Ag13In2 (110) surface in P-1, 7.8 Å thick layer by PET-OMAD-S (machine-learned potential) => surface energy 1.14 J/m²